r2SCAN meta-GGA predicts that a manganese atom occupying a boron lattice site in zinc-blende boron monophosphide in F-43m, No. 216 (remark: this charge state isn't settled) has a shortest Mn–P bond length, q = +1 of 2.19 angstrom and a Δr(Mn) from the lattice site, q = +1 of 0.03 angstrom.